First-principles data

## TaTiW4 in C2/m
DFT-r2SCAN results
⟨d⟩ from the Ti site to its 8 NNs: 2.793 Å